## Sn2NbS6 [P-3m1]
rVV10 results
density of states within about 0.4 eV of the Fermi level: 0.260 states/eV per atom

## aluminium chloride [R-3c, No. 167], neutral aluminum-on-chlorine antisite defect, 32-atom cell, Cl-rich
DFT-PBE results
defect formation energy: 8.93 eV

## AlAu(010) surface [P21/m], thickness t = 3.5 Å
DFT-PBE results
mean distance to the nearest neighbour: 2.473 Å
distance between the film's outermost nuclei: 1.496 Å
shortest distance between two atoms: 2.473 Å

## diamond-cubic germanium(110) surface [Fd-3m], 6.1 Å thick hydrogen-passivated film
r²SCAN+rVV10 results
remark: doubtful: it includes the strain energy of another functional's geometry
surface energy relative to the bulk and H2 molecules: 0.431 J/m²

## WSSe [P3m1], isolated sheet, 1L
PET-MAD-S 1.6+D3(BJ) (machine-learned potential) results
cleavage energy: 0.46 J/m²

## Sc3BTl [Pm-3m]
DFT-r2SCAN results
remark: doubtful: differences from other cells or methods may come from unequal k-meshes, smearings or other settings
highest zone-centre vibration of the computed cell: 524.2 cm⁻¹

## cadmium indium selenide(101) surface [I-42m], thickness t = 15.5 Å
PBE+D3 results
electron affinity: 4.78 eV

## beta-germanium nitride, point defect Al_Ge, site fraction 1/12
DFT-PBEsol results
lattice constant a: 8.081 Å
lattice constant c: 3.076 Å
mean distance from the doped site to its 4 nearest neighbours: 1.851 Å
change in volume per atom: 0.370 %

## ordered W0.5Mo0.5Al5 [P312], point defect Va_Al^{0} (site 5 of 5), 36-atom simulation cell
DFT-r2SCAN results
density of states within about 0.4 eV of the Fermi level: 0.255 states/eV per atom

## Sc2YN3 [P-3m1], point defect C_N (next to 3 Sc and 3 Y), site fraction 1/12
DFT-PBEsol results
substitution energy: 4.17 eV

## Rb5CsO2Br2 [I4/mmm]
MACE-MPA-0 (machine-learned potential) results
shear modulus (Hill average): 10.95 GPa
Young's modulus (Hill average): 27.58 GPa
highest zone-centre vibration of the computed cell: 261.4 cm⁻¹
Poisson's ratio (Hill average): 0.259
longitudinal speed of sound in a polycrystal: 3.083 km/s
transverse speed of sound in a polycrystal: 1.758 km/s

## HfSSe [P3m1], point defect Va_S^{0}, supercell size: 27 atoms, reference: pure elements
PET-OMat-S+D3(BJ) (machine-learned potential) results
defect formation energy: 3.81 eV

## WTaS4 [P-6m2], point defect Va_S^{0} (next to 3 Ta), supercell size: 24 atoms, reference: pure elements
PET-MAD-S 1.6 (machine-learned potential) results
remark: doubtful: it includes the strain energy of another functional's geometry
defect formation energy: 3.29 eV

## Bi4PO4Cl(010) surface [C2/m], thickness t = 5.7 Å
DFT-PBE results
remark: doubtful: it includes the strain energy of another functional's geometry
surface energy: 0.54 J/m²

## calcium diantimonide(100) surface [Cmcm], thickness t = 4.6 Å
DFT-PBEsol results
surface energy: 0.66 J/m²

## PZT 50/50 [Pmm2], point defect Bi_Pb, doped with 25% bismuth
DFT-PBE results
lattice constant a: 4.056 Å
lattice constant b: 8.218 Å
lattice constant c: 4.210 Å
mean distance from the doped site to its 8 nearest neighbours: 2.674 Å
change in volume per atom: -2.142 %

## brucite-type H2ZnO2, isolated sheet, 1L
r²SCAN+D3(BJ) results
cleavage energy: 0.63 J/m²

## B5N3As2 [R3m], point defect B_As^{0} (site 2 of 2), supercell size: 40 atoms, reference: pure elements
PET-MAD-S 1.6 (machine-learned potential) results
defect formation energy: -1.51 eV

## Sn3Ge6SeS5Te3 [P31m]
DFT-PBE results
volume: 25.4 Å³ per atom

## PdK2C2 [P-3m1], point defect Va_C^{0}, supercell size: 30 atoms, reference: pure elements
DFT-PBE results
defect formation energy: 4.01 eV

## polar orthorhombic zirconia(100) surface, thickness t = 5.3 Å
DFT-PBE results
remark: doubtful: it includes the strain energy of another functional's geometry
surface energy: 0.99 J/m²
experimental value: ZrO2 (amorphous): mean surface energy 0.7 J/m² (surface enthalpy, derived from calorimetric data)

## TiHf7C5 [Cm]
DFT-PBEsol results
energy of formation: -0.82 eV per atom

## Ti5Ge3 [P63/mcm], substitutional vanadium impurity at the titanium site (8-fold site), doped with 10% vanadium
DFT-r2SCAN results
density of states within about 0.4 eV of the Fermi level: 0.634 states/eV per atom

## CrCTe [Pmn21]
DFT-PBE results
lattice constant a: 3.394 Å
lattice constant b: 4.706 Å
lattice constant c: 5.789 Å
density: 6.883 g/cm³
mean distance to the nearest neighbour: 2.088 Å
shortest distance between two atoms: 2.044 Å